DFT results

Q: What does r2SCAN molecular dynamics give for the recoil ejection of F from the surface of GaN(0001) partially F-terminated, 3 F to every 4 top-layer Ga (5.735 eV F recoil perpendicular to and away from the surface, outermost site, 1 F–Ga surface bond, cell area 1.05 nm², 0 K, one run)?
A: The attractive force drawing F back to the surface after 7.38 fs is 3.39 eV/Å, the attractive force drawing F back to the surface after 16.32 fs is 2.56 eV/Å, the attractive force drawing F back to the surface after 25.64 fs is 1.81 eV/Å, the attractive force drawing F back to the surface after 39.69 fs is 0.86 eV/Å and the attractive force drawing F back to the surface after 56.3 fs is 0.41 eV/Å.